Calculated properties

formula & symmetry & case & theory & remark & result \\
\hline
2H-MoSe2 & - & Bi atom occupying a Mo lattice site (BiMo) & r2SCAN+rVV10 with HSE06 band edges & not converged with the cell's size; this method missed its lab check on levels & E_ZPL (electron capture, initial charge 0) 0.89 eV; reorganization energy for electron capture by the q = 0 defect 0.03 eV; luminescence band width at room temperature for capture of an electron by the defect with charge 0 0.09 eV \\
ordered GeSe0.75S0.25 & P-1 & Mn interstitial defect (Mn_i), atomically ordered alloy & hybrid DFT (HSE06) & a lower state may be missing; a charge may not be stable; this method missed its lab check on levels & E_ZPL (hole capture, initial charge +1) 0.89 eV; reorganisation energy λ for hole capture by a centre of charge +1 0.72 eV \\
ordered AlSb0.125As0.875 & F-43m & Ru interstitial defect (Ru_i), atomically ordered alloy & hybrid DFT (HSE06) & a lower state may be missing; this method missed its lab check on levels & E_ZPL (electron capture, initial charge +1) 0.85 eV; reorganization energy for electron capture by the q = +1 defect 0.15 eV; average phonon energy ⟨ħω⟩ for electron trapping at a defect of charge +1 35 meV; lower bound to the Huang-Rhys S factor for electron capture at a centre in charge state +1 4.3; classical CC-diagram barrier to nonradiative electron trapping by a defect of charge +1 0.83 eV; peak emission energy E_em for electron capture at charge +1 (if radiative) 0.70 eV \\
ordered Ga0.25Al0.75P & P-43m & Ni interstitial defect (Ni_i), atomically ordered alloy & hybrid DFT (HSE06) & a lower state may be missing; this method missed its lab check on levels & E_ZPL (electron capture, initial charge +1) 1.20 eV; reorganization energy for electron capture by the q = +1 defect 0.18 eV; average phonon energy ⟨ħω⟩ for electron trapping at a defect of charge +1 38 meV; lower bound to the Huang-Rhys S factor for electron capture at a centre in charge state +1 4.8; classical CC-diagram barrier to nonradiative electron trapping by a defect of charge +1 1.41 eV; peak emission energy E_em for electron capture at charge +1 (if radiative) 1.02 eV \\
cubic Sc2O3 & - & N interstitial defect (N_i) & hybrid DFT (HSE06) & a lower state may be missing; this method missed its lab check on levels & E_ZPL (hole capture, initial charge -1) 2.89 eV; reorganisation energy λ for hole capture by a centre of charge -1 1.41 eV; avg. phonon energy (h⁺ capture at q = -1) 87 meV; lower-bound Huang-Rhys factor for capture of a hole by the defect with charge -1 16.2; classical activation barrier to radiationless hole capture at a centre of charge -1 0.38 eV; emission peak energy for radiative hole capture in charge state -1 1.47 eV \\
LiNbO3-type LiTaO3 & - & Cu atom occupying a Li lattice site (CuLi) & DD-RSH-CAM & this method missed its lab check on levels & E_ZPL (electron capture, initial charge +2) 4.80 eV; reorganization energy for electron capture by the q = +2 defect 1.40 eV; average phonon energy ⟨ħω⟩ for electron trapping at a defect of charge +2 71 meV; lower bound to the Huang-Rhys S factor for electron capture at a centre in charge state +2 19.8; classical CC-diagram barrier to nonradiative electron trapping by a defect of charge +2 2.06 eV; peak emission energy E_em for electron capture at charge +2 (if radiative) 3.40 eV \\
MgZnO2 & Pmc21 & Ni on Mg's site, an ordered alloy & r2SCAN with HSE06 band edges & this method missed its lab check on levels & E_ZPL (electron capture, initial charge +1) 1.96 eV; reorganization energy for electron capture by the q = +1 defect 0.84 eV; average phonon energy ⟨ħω⟩ for electron trapping at a defect of charge +1 69 meV; lower bound to the Huang-Rhys S factor for electron capture at a centre in charge state +1 12.1; classical CC-diagram barrier to nonradiative electron trapping by a defect of charge +1 0.37 eV; luminescence band width at room temperature for capture of an electron by the defect with charge +1 0.61 eV \\
wurtzite CdSe & P6_3mc & Re atom occupying a Cd lattice site (ReCd) & hybrid DFT (HSE06) & - & E_ZPL (electron capture, initial charge +2) 0.91 eV; reorganization energy for electron capture by the q = +2 defect 0.22 eV; average phonon energy ⟨ħω⟩ for electron trapping at a defect of charge +2 22 meV; lower bound to the Huang-Rhys S factor for electron capture at a centre in charge state +2 10.1; classical CC-diagram barrier to nonradiative electron trapping by a defect of charge +2 0.54 eV; peak emission energy E_em for electron capture at charge +2 (if radiative) 0.69 eV \\
B-Nb2O5 & - & Ni interstitial defect (Ni_i) & r2SCAN with HSE06 band edges & a lower state may be missing; a charge may not be stable & E_ZPL (electron capture, initial charge +3) 2.54 eV; reorganization energy for electron capture by the q = +3 defect 0.94 eV; average phonon energy ⟨ħω⟩ for electron trapping at a defect of charge +3 72 meV; lower bound to the Huang-Rhys S factor for electron capture at a centre in charge state +3 13.0; classical CC-diagram barrier to nonradiative electron trapping by a defect of charge +3 0.69 eV; luminescence band width at room temperature for capture of an electron by the defect with charge +3 0.65 eV \\
zinc-blende ZnS & - & Au atom occupying a Zn lattice site (AuZn) & hybrid DFT (HSE06) & - & E_ZPL (electron capture, initial charge 0) 2.31 eV; reorganization energy for electron capture by the q = 0 defect 0.28 eV; average phonon energy ⟨ħω⟩ for electron trapping at a defect of charge 0 32 meV; classical CC-diagram barrier to nonradiative electron trapping by a defect of charge 0 3.63 eV; peak emission energy E_em for electron capture at charge 0 (if radiative) 2.03 eV; luminescence band width at room temperature for capture of an electron by the defect with charge 0 0.30 eV \\
HfSiO4 & I41/amd & Ag on Hf's site & hybrid DFT (HSE06) & - & E_ZPL (hole capture, initial charge -3) 3.91 eV; reorganisation energy λ for hole capture by a centre of charge -3 0.94 eV; avg. phonon energy (h⁺ capture at q = -3) 82 meV; lower-bound Huang-Rhys factor for capture of a hole by the defect with charge -3 11.4; classical activation barrier to radiationless hole capture at a centre of charge -3 2.36 eV; emission peak energy for radiative hole capture in charge state -3 2.97 eV \\
Si2CN4 & Aea2 & Ag atom occupying a C lattice site (AgC) & hybrid DFT (HSE06) & - & E_ZPL (electron capture, initial charge -1) 2.98 eV; reorganization energy for electron capture by the q = -1 defect 1.07 eV; average phonon energy ⟨ħω⟩ for electron trapping at a defect of charge -1 82 meV; classical CC-diagram barrier to nonradiative electron trapping by a defect of charge -1 0.85 eV; peak emission energy E_em for electron capture at charge -1 (if radiative) 1.91 eV; luminescence band width at room temperature for capture of an electron by the defect with charge -1 0.73 eV \\
hexagonal GeO2 & - & Ni interstitial defect (Ni_i) & DD-RSH-CAM & a lower state may be missing; this method missed its lab check on levels & E_ZPL (hole capture, initial charge +1) 5.98 eV; reorganisation energy λ for hole capture by a centre of charge +1 1.37 eV; avg. phonon energy (h⁺ capture at q = +1) 62 meV; lower-bound Huang-Rhys factor for capture of a hole by the defect with charge +1 22.0; classical activation barrier to radiationless hole capture at a centre of charge +1 3.87 eV; emission peak energy for radiative hole capture in charge state +1 4.60 eV \\
Al7BN8 & Cm & Pt atom occupying an Al lattice site (PtAl), atomically ordered alloy, substitution at the 4b Wyckoff site, 4 neighbouring N atoms, average site–N distance 1.90 Å & r2SCAN with HSE06 band edges & - & E_ZPL (hole capture, initial charge -1) 2.79 eV; reorganisation energy λ for hole capture by a centre of charge -1 1.06 eV; avg. phonon energy (h⁺ capture at q = -1) 49 meV; lower-bound Huang-Rhys factor for capture of a hole by the defect with charge -1 21.4; classical activation barrier to radiationless hole capture at a centre of charge -1 0.71 eV; emission FWHM at room temperature for hole capture in charge state -1 0.62 eV \\
ordered Mg0.125Zn0.875Se & F-43m & Au atom occupying a Mg lattice site (AuMg), atomically ordered alloy & hybrid DFT (HSE06) & - & E_ZPL (electron capture, initial charge 0) 1.54 eV; reorganization energy for electron capture by the q = 0 defect 0.22 eV; average phonon energy ⟨ħω⟩ for electron trapping at a defect of charge 0 24 meV; lower bound to the Huang-Rhys S factor for electron capture at a centre in charge state 0 9.2; classical CC-diagram barrier to nonradiative electron trapping by a defect of charge 0 1.96 eV; peak emission energy E_em for electron capture at charge 0 (if radiative) 1.32 eV \\